{"compound": "the reaction cyclo[CH2CH2CHCHCH]* → CpH* + H* on Mo(111)", "method": "r²SCAN+rVV10//rev-vdW-DF2", "remark": "the same calculation in rev-vdW-DF2 missed its lab check", "activation barrier relative to the adsorbed reactant [eV]": 0.21}
{"compound": "the reaction Pt(acac)2* → Pt(acac)* + acac* on Pt(111)", "system": "acac: acetylacetonate", "method": "RPBE//rev-vdW-DF2", "remark": "DFT didn't follow the whole path; the saddle is mainly another motion than the bond's breaking; the reactant is unbound in this method, so this means little", "activation barrier relative to the adsorbed reactant [eV]": 0.65}
{"compound": "Ru(CH3C(CH2)C(CH2)CH2)* → Ru* + CH3C(CH2)C(CH2)CH2* on Ru(10-15)", "method": "optB88-vdW//rev-vdW-DF2", "remark": "the same calculation in rev-vdW-DF2 missed its lab check; the saddle has no imaginary mode on a rigid slab; the barrier may be far too high, as the path may not begin at the reactant's lowest pose", "activation barrier relative to the adsorbed reactant [eV]": 0.85}
{"compound": "reaction Al(C2H5)2(hfac)* → Al(C2H5)(hfac)* + C2H5* on Al-terminated θ-CuAl2(001)", "system": "hfac: hexafluoroacetylacetonate", "method": "optB88-vdW//rev-vdW-DF2", "remark": "the same calculation in rev-vdW-DF2 missed its lab check; the barrier may be too low, as DFT didn't follow the whole path", "activation barrier relative to the adsorbed reactant [eV]": 0.52, "saddle-point energy with respect to the gaseous reactant [eV]": -2.30}